Calculated properties

When Mn3AuN (P-4m2) is calculated with PBEsol, the mean density of states in a window of roughly ±0.4 eV centred on E<sub>F</sub> is 0.897 states/eV per atom, the maximum phonon frequency at Γ (simulation cell) is 641.9 1/cm and the maximum local spin moment is 2.690 μ_B. When Co4HfGa3 (Im-3m) is calculated with HSE12, the mean density of states in a window of roughly ±0.4 eV centred on E<sub>F</sub> is 0.245 states/eV per atom, the near-E<sub>F</sub> spin polarization is 5.35 % and the maximum local spin moment is 1.700 μ_B. When Ba6NaCd2In3 (Immm) is calculated with r2SCAN, the mean density of states in a window of roughly ±0.4 eV centred on E<sub>F</sub> is 0.757 states/eV per atom. When Hf<sub>2</sub>PdPt<sub>3</sub>Au<sub>2</sub> (C222) is calculated with PBEsol, the mean density of states in a window of roughly ±0.4 eV centred on E<sub>F</sub> is 0.287 states/eV per atom, the G<sub>Hill</sub> is 94.15 GPa, the isotropic Young's modulus in the Voigt–Reuss–Hill (VRH) scheme is 247.4 GPa, the maximum phonon frequency at Γ (simulation cell) is 181.7 1/cm, the energy relative to the composition-weighted average of HfPd<sub>2</sub>Au and HfPt<sub>2</sub>Au in their I4/mmm forms is -6.449 meV atom⁻¹ and the ν<sub>H</sub> is 0.314. When MgPt<sub>3</sub> (Fmmm) is calculated with vdW-DF2, the mean density of states in a window of roughly ±0.4 eV centred on E<sub>F</sub> is 1.052 states/eV per atom and the maximum phonon frequency at Γ (simulation cell) is 218.2 1/cm. We ran HSE06 on ZrNbSi<sub>2</sub>O<sub>7</sub> (C2) (keeping the ZrVSi<sub>2</sub>O<sub>7</sub> lattice) (remark: doubtful: a missing or small moment may come from starting with too little spin, or none) and found that its mean density of states in a window of roughly ±0.4 eV centred on E<sub>F</sub> is 0.242 states/eV per atom. When Hf2ZrTi3Nb3Pd3 (Cmm2) is calculated with r2SCAN, the mean density of states in a window of roughly ±0.4 eV centred on E<sub>F</sub> is 0.922 states/eV per atom, the maximum phonon frequency at Γ (simulation cell) is 246.4 1/cm and the energy relative to the composition-weighted average of HfTiNbPd and ZrTiNbPd in their P4mm forms is 0.408 meV atom⁻¹. We ran r2SCAN on Sc<sub>8</sub>In<sub>2</sub>AlGa (Imm2) and found that its mean density of states in a window of roughly ±0.4 eV centred on E<sub>F</sub> is 1.066 states/eV per atom, its maximum phonon frequency at Γ (simulation cell) is 279.1 1/cm and its energy relative to the composition-weighted average of Sc<sub>4</sub>InAl and Sc<sub>4</sub>InGa in their P-6m2 forms is -2.588 meV atom⁻¹. We ran rev-vdW-DF2 on La2Rh (Pnnm) and found that its mean density of states in a window of roughly ±0.4 eV centred on E<sub>F</sub> is 1.018 states/eV per atom. We ran LDA on V3Cr2W7 (Immm) and found that its mean density of states in a window of roughly ±0.4 eV centred on E<sub>F</sub> is 0.526 states/eV per atom. We ran HSE06 on Pt<sub>2</sub>AlGa (P4/mmm) and found that its mean density of states in a window of roughly ±0.4 eV centred on E<sub>F</sub> is 0.290 states/eV per atom and its maximum phonon frequency at Γ (simulation cell) is 248.6 1/cm. We ran PBEsol on SrCa<sub>3</sub>Pt<sub>4</sub>Ga<sub>2</sub> (C2) and found that its mean density of states in a window of roughly ±0.4 eV centred on E<sub>F</sub> is 0.435 states/eV per atom, its G<sub>Hill</sub> is 37.27 GPa, its isotropic Young's modulus in the Voigt–Reuss–Hill (VRH) scheme is 97.54 GPa, its maximum phonon frequency at Γ (simulation cell) is 229.5 1/cm, its energy relative to the composition-weighted average of Ca<sub>2</sub>Pt<sub>2</sub>Ga and Sr<sub>2</sub>Pt<sub>2</sub>Ga in their Immm forms is 7.485 meV atom⁻¹ and its ν<sub>H</sub> is 0.309. We ran optB88-vdW on ZrVC (I-42d) and found that its mean density of states in a window of roughly ±0.4 eV centred on E<sub>F</sub> is 0.666 states/eV per atom. We ran PBEsol on Mg<sub>4</sub>Co<sub>3</sub>PtSb<sub>4</sub> (P-43m) and found that its mean density of states in a window of roughly ±0.4 eV centred on E<sub>F</sub> is 0.751 states/eV per atom, its G<sub>Hill</sub> is 45.76 GPa, its isotropic Young's modulus in the Voigt–Reuss–Hill (VRH) scheme is 119.1 GPa, its maximum phonon frequency at Γ (simulation cell) is 296.4 1/cm, its energy relative to the composition-weighted average of MgCoSb and MgPtSb in their F-43m forms is -0.227 meV atom⁻¹ and its ν<sub>H</sub> is 0.301. We ran r²SCAN+rVV10 on FePtNi<sub>2</sub> (F222) and found that its mean density of states in a window of roughly ±0.4 eV centred on E<sub>F</sub> is 0.740 states/eV per atom, its near-E<sub>F</sub> spin polarization is -61.14 % and its maximum local spin moment is 3.264 μ_B. When PbTe (lead telluride) (Pnma) (keeping the TiTe lattice) is calculated with PBEsol, the mean density of states in a window of roughly ±0.4 eV centred on E<sub>F</sub> is 0.394 states/eV per atom and the maximum phonon frequency at Γ (simulation cell) is 233.7 1/cm.